Mg3Pd12Al (space group P4/mmm), neutral Mg-on-Pd antisite (site 5 of 5), 32-atom cell | PBEsol | density of states within about 0.4 eV of the Fermi level 0.719 states/eV per atom
W$_{2}$GeSi$_{3}$ (space group #11), substitutional Al impurity at the Ge site, 1 in 4 | PBEsol | density of states within about 0.4 eV of the Fermi level 0.215 states/eV per atom
WInO$_{4}$ (space group #65), neutral W vacancy, 24-atom cell | r2SCAN | density of states within about 0.4 eV of the Fermi level 0.527 states/eV per atom
TiV (space group #129), substitutional Hf impurity at the Ti site, 1 in 16 | r2SCAN | density of states within about 0.4 eV of the Fermi level 1.467 states/eV per atom
Rb$_{2}$NaNbOF$_{5}$ (space group #107), substitutional Cl impurity at the F site (4-fold site), 1 in 20 | HSE06 (remark: doubtful: the average over energy may be far from the value at the Fermi level itself, and can even change the other way) | density of states within about 0.4 eV of the Fermi level 0.277 states/eV per atom
TaW$_{3}$MoN$_{5}$ (space group #156) | PBEsol+U | density of states within about 0.4 eV of the Fermi level 0.461 states/eV per atom
Ta$_{3}$NbW$_{4}$ (space group #47), neutral Nb on the Ta site (site 1 of 2), 32-atom cell | HSE03 | density of states within about 0.4 eV of the Fermi level 0.683 states/eV per atom
AgBrCl, neutral Br on the Cl site in a sheet, 36-atom cell | HSEsol (remark: doubtful: the run may have ended in a false, metastable or unconverged electronic or spin state) | density of states within about 0.4 eV of the Fermi level 0.696 states/eV per atom
AlZrTe (space group #129) | HSE06 | density of states within about 0.4 eV of the Fermi level 0.527 states/eV per atom
Ti$_{5}$Ge$_{3}$ (space group #193), substitutional La impurity at the Ti site (15-fold site), 1 in 20 | rev-vdW-DF2 | density of states within about 0.4 eV of the Fermi level 0.794 states/eV per atom
half-Heusler NiMnSb (space group F-43m), neutral Mn vacancy, 24-atom cell | PBEsol | density of states within about 0.4 eV of the Fermi level 0.391 states/eV per atom | spin polarisation near the Fermi level 47.31 % | net spin moment of the cell 25.14 μB | largest spin moment on one atom 3.387 μB
WMo$_{2}$Pt (space group #38), substitutional Ta impurity at the Mo site (site 2 of 3), 1 in 16 | r2SCAN | density of states within about 0.4 eV of the Fermi level 0.791 states/eV per atom
Mg$_{9}$InSn$_{2}$ (space group #123), substitutional Zn impurity at the In site, 1 in 4 | PBEsol | density of states within about 0.4 eV of the Fermi level 0.385 states/eV per atom
Sc$_{2}$BiSe (space group #166), substitutional In impurity at the Sc site, 1 in 14 | PBEsol | density of states within about 0.4 eV of the Fermi level 0.478 states/eV per atom
Sc3Ti2TaN6 (space group C2/m) | PBEsol | density of states within about 0.4 eV of the Fermi level 0.319 states/eV per atom
L12 YPd3 (space group Pm-3m), neutral Y vacancy, 32-atom cell | HISS | density of states within about 0.4 eV of the Fermi level 0.305 states/eV per atom